Relaxed structures from a DFT study of interstitial C near the interface of SiO2 on 4H-SiC(11-20)

They can include metastable forms and reference structures, such as a clean host or a free molecule. Learned potentials proposed many of the starting structures, and made any amorphous part.

A periodic cell (C81H4O57Si106), relaxed in r2SCAN:
248
Lattice="10.6618 0 0 0 10.0772 0 0.455 0.5969 26.1351" pbc="T T T"
C 6.518 9.493 0.545
C 2.813 2.042 0.588
C 8.093 2.133 0.561
C 4.538 7.078 0.649
Si 6.359 7.602 0.641
Si 2.786 0.12 0.67
Si 8.19 0.228 0.743
C 0.9 4.465 0.735
Si 4.559 5.189 0.723
Si 1.059 2.613 0.799
Si 6.321 2.729 0.784
C 6.313 4.592 0.82
Si 9.893 5.343 0.835
Si 1.029 7.664 0.823
C 1.04 9.546 0.803
C 10.032 7.107 0.87
Si 5.48 0.128 2.152
C 0.104 2.018 2.23
Si 3.693 2.661 2.203
Si 8.994 2.723 2.168
C 3.663 4.545 2.237
C 7.244 7.093 2.227
Si 3.701 7.692 2.244
Si 9.047 7.724 2.22
C 3.697 9.598 2.201
Si 0.124 0.126 2.295
C 5.455 2.021 2.259
C 8.999 4.58 2.305
Si 1.884 5.168 2.264
Si 7.233 5.211 2.317
C 1.958 7.05 2.311
C 9.014 9.635 2.272
C 2.785 2.044 3.743
C 8.122 2.061 3.741
C 6.353 9.599 3.733
Si 2.806 0.147 3.761
Si 8.124 0.167 3.785
Si 1.007 2.675 3.788
Si 6.344 2.667 3.794
C 1.001 4.554 3.803
C 6.331 4.556 3.821
Si 4.562 5.189 3.786
Si 9.887 5.212 3.818
C 4.594 7.085 3.778
C 9.888 7.105 3.829
Si 1.014 7.69 3.808
Si 6.366 7.712 3.766
C 1.031 9.588 3.803
Si 0.127 0.15 5.331
Si 5.459 0.152 5.292
C 0.12 2.046 5.318
C 5.453 2.045 5.323
Si 3.676 2.672 5.301
Si 9.005 2.682 5.303
C 3.674 4.559 5.321
C 9.006 4.566 5.346
Si 1.9 5.191 5.334
Si 7.23 5.196 5.343
C 1.91 7.084 5.342
C 7.238 7.092 5.32
Si 3.687 7.707 5.311
Si 9.014 7.718 5.341
C 3.685 9.598 5.304
C 9.008 9.611 5.327
C 2.786 2.05 6.839
C 8.117 2.056 6.849
C 4.573 7.089 6.849
C 6.344 9.605 6.841
Si 2.792 10.232 6.847
Si 8.12 0.162 6.857
Si 1.009 2.677 6.862
Si 6.34 2.676 6.863
C 1.013 4.564 6.872
C 6.342 4.564 6.875
Si 4.568 5.195 6.859
Si 9.898 5.2 6.872
C 9.904 7.094 6.879
Si 1.018 7.713 6.871
Si 6.348 7.716 6.85
C 1.015 9.604 6.867
C 5.45 2.054 8.402
C 10.78 2.057 8.408
Si 3.673 2.677 8.382
Si 9.004 2.683 8.392
C 3.681 4.565 8.397
C 9.012 4.569 8.404
Si 1.907 5.198 8.407
Si 7.237 5.2 8.404
C 1.911 7.094 8.405
C 7.241 7.095 8.391
Si 3.686 7.715 8.383
Si 9.017 7.721 8.404
C 3.678 9.604 8.387
C 9.007 9.61 8.397
Si 5.453 10.236 8.385
Si 10.783 10.239 8.403
C 2.78 2.052 9.912
C 8.111 2.059 9.931
Si 6.336 2.681 9.945
C 6.352 4.57 9.944
Si 4.576 5.198 9.933
Si 9.909 5.204 9.931
C 4.583 7.091 9.91
C 9.915 7.098 9.937
Si 1.024 7.723 9.94
Si 6.358 7.721 9.924
C 1.006 9.615 9.944
C 6.339 9.611 9.928
Si 2.784 10.236 9.926
Si 8.116 10.241 9.93
Si 1.006 2.684 9.954
C 1.022 4.571 9.95
Si 3.66 2.676 11.443
Si 3.698 7.709 11.439
C 5.436 2.063 11.49
C 10.766 2.077 11.517
Si 8.995 2.689 11.464
C 3.689 4.559 11.471
C 9.028 4.576 11.465
Si 1.924 5.207 11.485
Si 7.25 5.204 11.473
C 1.923 7.1 11.47
C 7.273 7.102 11.454
Si 9.044 7.733 11.471
C 3.671 9.599 11.465
C 9 9.619 11.466
Si 5.436 10.248 11.465
Si 10.776 10.254 11.484
C 2.729 2.034 12.926
C 4.643 7.035 12.913
C 8.073 2.046 12.991
Si 6.322 2.688 13.045
C 6.372 4.571 13.029
Si 4.591 5.159 13.014
Si 9.946 5.233 12.976
C 9.948 7.115 13.016
Si 1.068 7.743 13.021
Si 6.378 7.739 12.966
C 0.993 9.619 13.021
C 6.299 9.629 12.999
Si 2.76 10.232 12.999
Si 8.077 10.226 12.996
Si 1.012 2.725 13.068
C 1.076 4.622 13.06
Si 8.963 2.736 14.427
Si 3.855 7.681 14.413
Si 3.559 2.595 14.451
C 9.033 4.615 14.482
Si 7.284 5.304 14.503
C 2.07 7.208 14.545
C 7.256 7.164 14.516
Si 9.015 7.705 14.54
C 3.717 9.523 14.49
C 8.981 9.56 14.48
Si 10.69 10.218 14.521
C 5.348 2.041 14.576
C 10.706 2.037 14.585
C 3.719 4.5 14.603
Si 1.986 5.328 14.613
Si 5.443 10.224 14.59
H 8.49 9.938 15.385
H 2.859 2.083 15.645
O 0.954 5.057 15.843
O 4.757 7.266 15.752
O 3.055 9.485 15.816
O 6.194 9.473 15.849
O 8.414 2.347 15.938
O 5.463 2.696 15.891
O 6.441 5.007 15.87
Si 10.008 5.316 15.923
O 9.695 6.926 15.867
O 0.555 9.471 15.876
O 0.308 2.436 15.995
Si 4.99 4.29 15.995
Si 6.293 7.827 15.991
Si 1.78 8.414 15.968
Si 9.64 2.809 16.921
O 9.577 4.424 17.223
O 4.382 4.641 17.436
O 1.672 7.62 17.361
O 6.937 7.515 17.456
O 9.586 2.041 18.303
Si 7.19 8.213 18.914
O 8.616 9.009 18.896
Si 4.602 4.325 18.993
Si 1.749 7.88 18.95
O 5.869 9.133 19.143
O 3.342 8.067 19.214
O 4.244 2.791 19.276
O 0.659 9.043 19.284
O 6.144 4.514 19.425
O 3.654 10.459 19.631
Si 9.283 2.188 19.875
O 3.658 5.272 19.869
O 1.395 6.604 19.889
Si 4.419 9.081 19.855
Si 9.854 9.326 19.92
O 1.819 2.235 20.109
Si 3.377 1.824 20.206
O 7.749 2.556 20.177
O 7.29 7.218 20.183
O 9.708 0.762 20.466
O 10.185 3.328 20.573
Si 6.899 3.827 20.688
Si 2.464 5.796 20.807
Si 0.997 3.124 21.168
O 9.714 8.47 21.265
O 7.814 4.966 21.358
O 4.638 8.719 21.413
O 1.672 4.553 21.461
Si 7.289 6.468 21.62
O 3.758 1.869 21.774
O 5.838 3.374 21.803
O 3.119 6.645 22.016
O 5.773 6.483 22.2
Si 4.479 7.444 22.393
Si 5.045 2.266 22.649
O 0.964 2.366 22.615
O 8.27 7.082 22.765
Si 9.119 8.455 22.756
O 5.978 0.986 22.915
O 1.625 9.535 23.037
O 8.124 9.657 23.15
O 10.409 8.506 23.767
C 0.747 9.447 23.844
Si 7.248 0.722 23.878
O 8.137 2.078 23.932
O 4.439 7.943 23.921
Si 0.894 3.126 24.017
O 4.552 2.869 24.054
O 10.107 3.77 24.166
O 2.232 3.961 24.353
O 7.597 4.566 24.429
Si 8.659 3.341 24.807
Si 3.661 3.631 25.14
O 0.906 2.097 25.346
O 6.56 10.465 25.325
O 7.419 7.391 25.436
Si 3.942 8.36 25.387
O 4.299 5.072 25.541
Si 7.761 5.79 25.519
O 3.867 10.006 25.507
Si 0.508 10.488 25.462
O 2.414 7.824 25.642
O 9.567 10.456 25.595
O 9.35 5.577 25.732
H 6.021 2.866 25.752
H 1.861 5.489 26.003

A periodic cell (C81H4O57Si106, charge -1, net moment 1 μB), relaxed in r2SCAN:
248
Lattice="10.6618 0 0 0 10.0772 0 0.455 0.5969 26.1351" pbc="T T T"
C 8.118 2.162 0.546
Si 2.727 0.14 0.607
C 2.818 2.07 0.589
C 6.504 9.529 0.585
Si 4.59 5.198 0.729
C 4.588 7.091 0.663
Si 6.384 7.638 0.669
Si 8.178 0.272 0.756
Si 1.026 2.646 0.773
Si 6.344 2.747 0.786
C 0.944 4.548 0.78
C 6.351 4.615 0.831
Si 9.94 5.403 0.789
C 10.096 7.269 0.778
C 1.005 9.496 0.753
Si 1.222 7.655 0.971
Si 5.467 0.145 2.148
Si 3.704 2.665 2.188
Si 9.042 2.755 2.156
C 3.7 4.554 2.242
C 7.297 7.123 2.232
C 3.676 9.622 2.172
Si 0.16 0.159 2.268
C 5.474 2.042 2.258
C 0.136 2.053 2.263
C 9.053 4.647 2.279
Si 1.929 5.164 2.304
Si 7.271 5.242 2.322
Si 3.762 7.727 2.267
Si 9.073 7.789 2.265
C 9.031 9.68 2.278
C 2.029 7.035 2.432
Si 2.816 0.172 3.748
C 2.807 2.064 3.745
C 8.146 2.105 3.729
C 6.364 9.629 3.727
Si 8.133 0.21 3.791
Si 1.026 2.683 3.801
Si 6.362 2.691 3.79
C 1.03 4.565 3.829
C 6.364 4.582 3.82
Si 4.593 5.208 3.79
Si 9.927 5.229 3.823
C 4.635 7.107 3.792
C 9.933 7.126 3.812
Si 6.396 7.748 3.772
C 1.046 9.617 3.801
Si 1.05 7.732 3.869
Si 0.144 0.166 5.333
Si 5.479 0.175 5.291
C 0.136 2.063 5.332
C 5.472 2.068 5.319
Si 3.695 2.689 5.297
Si 9.025 2.704 5.303
C 3.701 4.578 5.323
C 9.03 4.59 5.343
Si 7.254 5.219 5.346
C 7.267 7.116 5.323
Si 3.715 7.731 5.323
Si 9.041 7.747 5.339
C 3.702 9.62 5.3
C 9.022 9.635 5.324
Si 1.927 5.21 5.353
C 1.94 7.101 5.377
Si 2.805 0.172 6.846
C 2.802 2.068 6.837
C 8.131 2.074 6.846
C 6.358 9.624 6.839
Si 8.131 0.18 6.852
Si 1.024 2.692 6.87
Si 6.355 2.693 6.859
C 1.032 4.58 6.882
C 6.361 4.582 6.875
Si 4.588 5.214 6.862
Si 9.92 5.219 6.874
C 4.595 7.106 6.854
C 9.922 7.112 6.876
Si 1.035 7.737 6.884
Si 6.366 7.739 6.855
C 1.029 9.623 6.871
C 5.461 2.066 8.398
C 10.79 2.071 8.412
Si 3.684 2.689 8.379
Si 9.017 2.695 8.391
C 3.695 4.578 8.397
C 9.026 4.583 8.402
Si 1.921 5.213 8.413
Si 7.252 5.216 8.405
C 1.924 7.108 8.416
C 7.256 7.109 8.391
Si 3.702 7.733 8.385
Si 9.029 7.737 8.402
C 3.689 9.618 8.387
C 9.018 9.625 8.397
Si 5.463 10.245 8.382
Si 10.797 10.255 8.404
C 2.787 2.061 9.909
C 8.119 2.07 9.931
Si 6.344 2.691 9.942
C 6.362 4.579 9.943
Si 4.586 5.208 9.931
Si 9.917 5.216 9.931
C 4.592 7.1 9.911
C 9.924 7.109 9.936
Si 1.033 7.736 9.942
Si 6.365 7.735 9.915
C 1.014 9.626 9.945
C 6.346 9.623 9.928
Si 2.791 10.244 9.919
Si 8.123 10.251 9.927
Si 1.014 2.693 9.954
C 1.03 4.58 9.953
Si 3.666 2.683 11.438
C 7.277 7.107 11.449
Si 3.699 7.717 11.432
C 5.441 2.07 11.488
C 10.769 2.083 11.518
Si 9 2.695 11.467
C 3.693 4.564 11.468
C 9.032 4.582 11.466
Si 1.927 5.215 11.485
Si 7.256 5.211 11.47
C 1.926 7.106 11.473
Si 9.046 7.742 11.468
C 3.675 9.606 11.467
C 9.003 9.626 11.469
Si 5.439 10.255 11.463
Si 10.777 10.26 11.48
C 2.73 2.037 12.92
C 4.644 7.038 12.904
C 8.078 2.05 13.003
Si 6.324 2.689 13.043
C 6.372 4.572 13.027
Si 4.591 5.162 13.008
Si 9.944 5.234 12.977
C 9.945 7.116 13.017
Si 1.064 7.748 13.014
Si 6.38 7.742 12.953
C 0.992 9.623 13.021
C 6.301 9.631 12.997
Si 2.76 10.235 12.996
Si 8.079 10.227 12.996
Si 1.012 2.728 13.066
C 1.075 4.624 13.059
Si 3.559 2.595 14.442
Si 8.967 2.734 14.446
Si 3.842 7.682 14.392
C 9.028 4.614 14.489
Si 7.275 5.3 14.503
C 2.063 7.208 14.535
C 7.252 7.158 14.503
Si 9.009 7.707 14.536
C 3.711 9.524 14.489
C 8.979 9.562 14.483
Si 10.69 10.22 14.519
C 5.347 2.038 14.572
C 10.711 2.039 14.593
C 3.716 4.499 14.595
Si 1.983 5.327 14.603
Si 5.439 10.221 14.582
H 8.49 9.94 15.388
H 2.861 2.084 15.639
O 4.734 7.252 15.73
O 0.951 5.062 15.836
O 3.054 9.471 15.823
O 6.183 9.457 15.843
O 5.459 2.692 15.892
O 6.422 5.005 15.87
Si 10.005 5.321 15.921
O 9.686 6.93 15.869
O 0.554 9.472 15.877
O 8.441 2.346 15.973
O 0.331 2.435 16.004
Si 4.973 4.283 15.993
Si 6.269 7.808 15.955
Si 1.773 8.405 15.958
Si 9.676 2.815 16.945
O 9.593 4.433 17.23
O 1.635 7.59 17.339
O 4.322 4.609 17.425
O 6.881 7.445 17.415
O 9.677 2.076 18.349
Si 1.655 7.803 18.933
Si 7.089 8.128 18.872
O 8.508 8.928 18.867
Si 4.495 4.307 18.993
O 5.776 9.05 19.105
O 3.219 8.062 19.248
O 3.954 2.845 19.331
O 0.542 8.937 19.281
O 6.059 4.356 19.373
O 3.678 10.456 19.604
O 1.309 6.496 19.835
Si 9.28 2.125 19.909
O 3.668 5.365 19.862
Si 4.346 9.036 19.852
Si 9.735 9.227 19.899
O 7.728 2.482 20.12
O 7.137 7.1 20.109
Si 3.277 1.75 20.274
O 1.684 1.984 20.286
O 9.615 0.656 20.446
Si 6.835 3.712 20.64
O 10.131 3.199 20.754
Si 2.395 5.737 20.785
O 9.547 8.346 21.224
Si 0.96 2.99 21.323
O 7.697 4.89 21.312
O 1.713 4.413 21.386
O 4.564 8.671 21.412
Si 7.08 6.359 21.545
O 3.732 1.739 21.823
O 5.786 3.244 21.753
O 2.948 6.661 21.995
O 5.554 6.332 22.092
Si 4.349 7.381 22.376
Si 5.022 2.179 22.677
O 7.944 7.055 22.713
Si 8.952 8.307 22.722
O 1.005 2.324 22.802
O 5.985 0.916 22.943
O 8.169 9.62 23.219
O 0.426 6.84 23.573
C 10.553 7.908 23.645
Si 7.266 0.696 23.91
O 8.118 2.073 23.929
O 4.389 7.882 23.907
O 4.56 2.849 24.059
O 10.066 3.823 24.07
Si 0.88 3.181 24.169
O 0.519 8.989 24.239
O 2.271 4.027 24.328
O 7.61 4.589 24.443
Si 8.674 3.344 24.773
Si 3.666 3.648 25.136
Si 3.986 8.35 25.398
O 6.558 10.471 25.351
O 4.356 5.074 25.539
Si 7.778 5.813 25.525
O 7.469 7.432 25.46
O 3.861 9.99 25.474
O 0.79 2.454 25.616
O 9.458 10.346 25.602
H 6.047 2.899 25.746
O 9.383 5.67 25.707
O 2.517 7.743 25.778
Si 10.759 9.409 25.768
H 1.93 5.535 26.044

A periodic cell (C81H4O57Si106), relaxed in r2SCAN:
248
Lattice="10.6618 0 0 0 10.0772 0 0.455 0.5969 26.1351" pbc="T T T"
C 2.794 2.045 0.601
C 8.068 2.097 0.642
Si 6.399 7.584 0.646
C 6.551 9.476 0.554
Si 2.765 0.109 0.653
Si 8.232 0.207 0.749
Si 4.579 5.183 0.728
C 4.581 7.072 0.66
Si 6.32 2.713 0.818
C 0.957 4.554 0.792
C 6.334 4.575 0.827
C 1.033 9.533 0.769
Si 9.923 5.366 0.864
C 10.053 7.126 0.885
Si 1.064 7.661 0.853
Si 1.152 2.776 0.987
Si 5.499 0.119 2.158
C 0.112 2.029 2.245
Si 3.709 2.665 2.239
Si 8.994 2.723 2.193
C 7.274 7.088 2.241
Si 9.074 7.729 2.24
C 3.709 9.606 2.193
Si 0.148 0.119 2.264
C 5.453 2.014 2.287
C 3.692 4.551 2.259
C 9.024 4.581 2.324
Si 1.932 5.216 2.318
Si 7.255 5.208 2.326
Si 3.733 7.703 2.251
C 9.038 9.636 2.287
C 1.989 7.076 2.355
C 6.37 9.599 3.742
Si 2.823 0.147 3.762
Si 8.142 0.169 3.793
C 2.794 2.047 3.764
C 8.134 2.062 3.763
Si 1.026 2.684 3.828
Si 6.356 2.667 3.812
C 1.024 4.562 3.827
C 6.353 4.556 3.833
Si 4.59 5.195 3.803
Si 9.907 5.217 3.836
C 4.619 7.09 3.789
C 9.913 7.108 3.846
Si 1.035 7.706 3.833
Si 6.39 7.712 3.775
C 1.046 9.602 3.8
Si 0.141 0.153 5.331
Si 5.475 0.152 5.298
C 0.128 2.05 5.334
C 5.466 2.046 5.336
Si 3.693 2.676 5.317
Si 9.014 2.685 5.318
C 3.693 4.564 5.333
C 7.259 7.093 5.33
Si 3.707 7.712 5.319
C 3.701 9.602 5.307
C 9.024 9.613 5.334
C 9.025 4.568 5.36
Si 1.92 5.2 5.356
Si 7.25 5.199 5.354
C 1.93 7.091 5.361
Si 9.032 7.721 5.353
Si 2.806 0.157 6.849
C 2.798 2.052 6.847
C 6.359 9.605 6.846
Si 8.134 0.163 6.862
C 8.129 2.056 6.858
Si 1.024 2.681 6.875
Si 6.353 2.677 6.873
C 1.029 4.566 6.885
C 6.358 4.565 6.882
Si 4.586 5.198 6.869
Si 9.915 5.203 6.883
C 4.591 7.092 6.856
C 9.922 7.096 6.889
Si 1.035 7.717 6.884
Si 6.366 7.717 6.857
C 1.029 9.607 6.869
C 5.461 2.054 8.406
C 10.791 2.058 8.412
Si 3.685 2.678 8.388
Si 9.016 2.683 8.396
C 3.695 4.566 8.403
C 9.026 4.57 8.409
Si 1.922 5.2 8.417
Si 7.252 5.201 8.409
C 1.927 7.095 8.414
C 7.257 7.095 8.395
Si 3.701 7.716 8.388
Si 9.031 7.721 8.41
C 3.691 9.604 8.388
C 9.02 9.61 8.399
Si 5.466 10.237 8.388
Si 10.796 10.24 8.404
C 2.789 2.051 9.913
C 8.121 2.058 9.926
Si 6.346 2.68 9.947
C 6.364 4.568 9.945
Si 4.59 5.197 9.937
Si 9.922 5.204 9.935
C 4.597 7.091 9.913
C 9.929 7.097 9.941
Si 1.038 7.723 9.945
Si 6.371 7.721 9.925
C 1.019 9.614 9.942
C 6.351 9.61 9.928
Si 2.796 10.235 9.925
Si 8.127 10.24 9.929
Si 1.018 2.684 9.955
C 1.034 4.571 9.955
Si 3.67 2.675 11.442
Si 3.708 7.708 11.439
C 5.442 2.06 11.487
C 10.775 2.075 11.512
Si 9.005 2.686 11.454
C 3.7 4.556 11.47
C 9.039 4.574 11.463
Si 1.936 5.206 11.489
Si 7.261 5.202 11.473
C 1.935 7.099 11.473
C 7.285 7.099 11.452
Si 9.055 7.731 11.473
C 3.682 9.597 11.462
C 9.011 9.616 11.464
Si 5.445 10.246 11.463
Si 10.786 10.252 11.479
C 2.737 2.031 12.921
C 4.651 7.032 12.911
C 8.075 2.04 12.966
Si 6.327 2.684 13.04
C 6.38 4.566 13.025
Si 4.599 5.155 13.012
Si 9.957 5.232 12.974
C 9.96 7.112 13.016
Si 1.078 7.74 13.023
Si 6.386 7.734 12.96
C 1.004 9.614 13.012
C 6.308 9.625 12.994
Si 2.769 10.23 12.994
Si 8.084 10.221 12.99
Si 1.021 2.724 13.059
C 1.086 4.621 13.061
Si 3.566 2.591 14.447
Si 8.967 2.735 14.387
Si 3.86 7.678 14.409
C 9.041 4.61 14.471
Si 7.291 5.296 14.498
C 7.265 7.154 14.503
Si 9.024 7.695 14.541
C 3.727 9.521 14.482
C 8.986 9.552 14.474
Si 10.692 10.217 14.501
C 5.355 2.036 14.573
C 10.705 2.032 14.556
C 3.725 4.495 14.594
Si 1.991 5.324 14.618
C 2.076 7.207 14.552
Si 5.454 10.219 14.584
H 8.501 9.935 15.38
H 2.861 2.082 15.638
O 4.763 7.26 15.745
O 0.959 5.046 15.848
O 3.068 9.492 15.808
O 6.204 9.463 15.84
O 8.389 2.333 15.876
O 5.46 2.688 15.891
O 6.448 4.994 15.863
Si 10.01 5.292 15.924
O 9.697 6.905 15.868
O 0.564 9.488 15.859
O 0.295 2.422 15.968
Si 4.994 4.284 15.985
Si 6.301 7.816 15.97
Si 1.787 8.431 15.962
Si 9.608 2.765 16.875
O 9.567 4.375 17.208
O 4.356 4.648 17.405
O 6.965 7.477 17.415
O 1.66 7.682 17.376
O 9.491 1.911 18.203
Si 1.619 8.07 18.939
Si 7.131 8.162 18.885
O 8.477 9.071 18.935
Si 4.525 4.545 18.994
O 5.773 9.002 19.079
O 0.464 9.162 19.212
O 3.113 8.537 19.273
O 6.079 4.534 19.408
O 3.886 3.186 19.508
O 4.114 0.711 19.729
O 3.747 5.769 19.689
Si 9.225 2.217 19.759
O 1.333 6.791 19.888
Si 4.412 9.233 19.892
Si 9.709 9.406 19.946
O 7.7 2.589 20.069
O 7.261 7.143 20.123
O 1.734 2.02 20.179
O 10.186 3.433 20.213
Si 3.339 1.948 20.34
O 9.597 0.844 20.496
Si 6.832 3.807 20.645
Si 2.473 5.956 20.678
Si 0.935 3.212 20.944
O 1.818 4.543 21.055
O 9.635 8.527 21.287
O 7.736 4.923 21.362
O 4.592 8.759 21.427
Si 7.185 6.422 21.567
O 5.785 3.293 21.742
O 3.633 1.934 21.94
O 3.03 6.702 22.002
O 5.657 6.446 22.111
O 0.65 2.716 22.432
Si 4.417 7.457 22.377
Si 5.025 2.253 22.697
O 8.106 7.07 22.718
Si 9.034 8.383 22.779
O 5.971 0.969 22.936
O 8.141 9.629 23.26
O 0.434 6.942 23.758
C 10.621 8.041 23.756
Si 7.239 0.715 23.913
O 4.429 7.925 23.917
O 8.142 2.055 23.977
Si 0.963 2.911 23.967
O 4.655 2.894 24.121
O 0.684 9.131 24.174
O 2.243 3.839 24.342
O 7.727 4.5 24.464
O 1.277 1.482 24.63
O 10.294 3.463 24.668
Si 8.712 3.235 24.936
Si 3.661 3.616 25.147
Si 0.552 10.286 25.321
O 7.465 7.356 25.449
Si 3.973 8.344 25.403
O 6.549 10.459 25.356
Si 7.818 5.749 25.534
O 3.881 9.991 25.508
O 4.281 5.065 25.567
O 9.635 10.516 25.595
O 2.489 7.766 25.735
H 6.036 2.847 25.782
O 9.403 5.573 25.766
H 1.92 5.534 26.04

A periodic cell (C81H4O57Si106, charge -2), relaxed in r2SCAN:
248
Lattice="10.6618 0 0 0 10.0772 0 0.455 0.5969 26.1351" pbc="T T T"
Si 2.768 0.145 0.63
C 2.844 2.042 0.602
C 8.081 2.099 0.63
Si 0.944 2.651 0.615
C 6.551 9.467 0.571
Si 8.237 0.213 0.731
Si 4.593 5.177 0.745
C 4.591 7.07 0.671
Si 6.404 7.579 0.668
C 1.028 9.543 0.745
Si 6.337 2.709 0.845
C 0.968 4.545 0.801
C 6.348 4.575 0.862
Si 9.955 5.344 0.858
C 10.055 7.114 0.892
Si 1.065 7.666 0.852
Si 5.494 0.127 2.158
Si 0.147 0.157 2.241
Si 3.682 2.648 2.184
Si 9.038 2.707 2.182
Si 3.726 7.706 2.249
Si 9.08 7.729 2.232
C 3.709 9.604 2.19
C 0.131 2.04 2.253
C 5.458 2.015 2.309
C 3.694 4.544 2.262
C 9.032 4.573 2.331
Si 1.918 5.187 2.265
Si 7.275 5.2 2.34
C 7.282 7.08 2.258
C 9.036 9.632 2.279
C 1.994 7.072 2.357
Si 2.82 0.154 3.742
C 6.373 9.595 3.747
Si 8.147 0.171 3.778
C 2.799 2.046 3.758
C 8.139 2.061 3.768
Si 1.018 2.676 3.763
Si 6.363 2.662 3.808
C 1.032 4.562 3.821
C 6.357 4.553 3.847
Si 4.587 5.185 3.787
Si 9.923 5.211 3.823
C 4.622 7.085 3.792
Si 1.042 7.709 3.815
Si 6.392 7.71 3.772
C 1.045 9.602 3.792
C 9.92 7.106 3.85
Si 0.149 0.163 5.311
Si 5.476 0.153 5.288
C 5.468 2.045 5.345
C 0.141 2.055 5.335
Si 3.69 2.672 5.292
Si 9.029 2.682 5.305
C 3.696 4.561 5.335
Si 1.922 5.195 5.332
Si 7.258 5.196 5.348
C 7.265 7.092 5.337
Si 3.709 7.711 5.307
Si 9.039 7.722 5.342
C 3.703 9.601 5.305
C 9.029 9.613 5.334
C 9.031 4.567 5.363
C 1.935 7.09 5.361
Si 2.809 0.158 6.834
Si 8.14 0.164 6.849
C 2.803 2.053 6.848
Si 6.37 7.717 6.849
C 6.363 9.605 6.849
C 8.134 2.057 6.862
Si 1.026 2.68 6.857
Si 6.358 2.676 6.864
C 1.035 4.567 6.885
C 6.363 4.565 6.888
Si 4.589 5.196 6.856
Si 9.922 5.202 6.872
C 4.596 7.091 6.858
C 9.927 7.096 6.893
Si 1.04 7.718 6.87
C 1.033 9.608 6.867
C 5.466 2.055 8.411
C 10.797 2.059 8.415
Si 3.689 2.678 8.376
Si 9.022 2.684 8.389
C 3.7 4.566 8.404
C 9.032 4.571 8.414
Si 1.926 5.201 8.404
Si 7.257 5.201 8.403
C 1.932 7.096 8.415
C 7.262 7.096 8.399
Si 3.706 7.717 8.377
Si 9.037 7.723 8.402
C 3.696 9.606 8.387
C 9.025 9.611 8.4
Si 5.471 10.238 8.379
Si 10.802 10.243 8.391
C 2.795 2.053 9.913
C 8.126 2.06 9.934
Si 1.021 2.686 9.946
Si 6.351 2.682 9.941
C 6.369 4.571 9.949
Si 4.593 5.199 9.928
Si 9.926 5.205 9.93
C 4.602 7.093 9.913
C 9.934 7.1 9.944
Si 1.043 7.725 9.936
Si 6.376 7.723 9.918
C 1.023 9.616 9.941
C 6.356 9.612 9.929
Si 2.801 10.237 9.915
Si 8.133 10.243 9.922
C 1.039 4.573 9.955
Si 3.675 2.678 11.435
Si 3.714 7.71 11.432
C 5.449 2.063 11.491
C 10.78 2.078 11.513
Si 9.009 2.689 11.458
C 3.705 4.56 11.47
C 9.044 4.577 11.469
Si 1.939 5.208 11.482
Si 7.266 5.205 11.469
C 1.94 7.102 11.474
C 7.29 7.102 11.454
Si 9.061 7.733 11.469
C 3.687 9.6 11.46
C 9.016 9.619 11.465
Si 5.451 10.249 11.456
Si 10.791 10.255 11.472
C 2.742 2.035 12.919
C 4.656 7.035 12.909
C 8.084 2.045 12.986
Si 6.334 2.688 13.04
C 6.385 4.57 13.028
Si 4.603 5.158 13.008
Si 9.959 5.234 12.976
C 9.963 7.115 13.019
Si 1.082 7.744 13.019
Si 6.391 7.737 12.957
C 1.008 9.619 13.01
C 6.314 9.628 12.992
Si 2.773 10.234 12.986
Si 8.09 10.225 12.989
Si 1.026 2.727 13.052
C 1.09 4.625 13.061
Si 3.571 2.597 14.442
Si 8.977 2.737 14.416
Si 3.863 7.684 14.402
C 9.044 4.614 14.481
Si 7.292 5.3 14.501
C 7.268 7.16 14.505
Si 9.027 7.701 14.54
C 3.731 9.528 14.475
C 8.992 9.557 14.474
Si 10.699 10.224 14.495
C 5.359 2.042 14.57
C 10.72 2.041 14.557
C 3.73 4.5 14.592
Si 1.998 5.331 14.612
C 2.08 7.215 14.551
Si 5.457 10.224 14.577
H 8.51 9.94 15.38
H 2.875 2.089 15.638
O 4.761 7.269 15.739
O 0.966 5.064 15.844
O 3.074 9.503 15.802
O 6.205 9.47 15.834
O 8.442 2.331 15.924
O 5.471 2.693 15.887
O 6.444 5.002 15.866
Si 10.017 5.304 15.927
O 9.7 6.917 15.87
O 0.572 9.499 15.854
O 0.339 2.436 15.96
Si 4.992 4.287 15.993
Si 6.3 7.822 15.97
Si 1.794 8.441 15.964
Si 9.677 2.775 16.907
O 9.598 4.391 17.216
O 4.338 4.646 17.401
O 6.95 7.481 17.414
O 1.661 7.707 17.38
O 9.656 1.954 18.255
Si 1.575 8.101 18.948
Si 7.075 8.171 18.894
O 8.412 9.087 18.946
Si 4.484 4.554 19.003
O 5.704 8.999 19.041
O 0.386 9.161 19.187
O 3.048 8.612 19.297
O 6.04 4.529 19.4
O 3.833 3.201 19.503
O 3.726 5.813 19.658
O 4.111 0.748 19.759
Si 9.281 2.238 19.806
O 7.734 2.638 19.94
O 1.303 6.813 19.873
Si 4.376 9.263 19.909
Si 9.649 9.399 19.966
O 7.194 7.145 20.119
O 1.706 2.021 20.268
Si 3.311 1.974 20.388
O 10.19 3.415 20.393
O 9.539 0.829 20.521
Si 6.838 3.79 20.607
Si 2.448 5.978 20.665
O 1.833 4.56 20.988
Si 0.96 3.216 21.128
O 7.709 4.927 21.329
O 9.585 8.497 21.286
O 4.595 8.751 21.42
Si 7.129 6.409 21.563
O 5.849 3.192 21.701
O 3.647 1.969 21.966
O 2.989 6.748 21.977
O 5.595 6.409 22.084
Si 4.389 7.456 22.383
O 0.846 2.828 22.616
Si 5.046 2.234 22.72
O 8.025 7.076 22.711
Si 8.992 8.361 22.795
O 5.905 0.881 22.936
O 8.118 9.626 23.252
O 11.003 6.839 23.671
C 10.565 7.957 23.762
Si 7.173 0.67 23.927
O 4.427 7.916 23.918
O 7.981 2.053 23.994
O 4.773 2.92 24.131
Si 0.98 2.909 24.285
O 2.378 3.834 24.301
O 0.636 8.964 24.264
O 1.241 1.282 24.37
O 10.115 3.497 24.383
O 7.645 4.528 24.48
Si 8.642 3.241 24.889
Si 3.729 3.602 25.17
Si 0.539 10.256 25.284
Si 3.978 8.34 25.416
O 6.51 10.38 25.368
O 7.47 7.356 25.468
O 3.882 9.978 25.505
O 4.354 5.068 25.568
Si 7.814 5.745 25.563
O 9.616 10.494 25.57
O 2.502 7.754 25.744
H 6.052 2.835 25.816
O 9.397 5.559 25.777
H 1.877 5.542 26.024
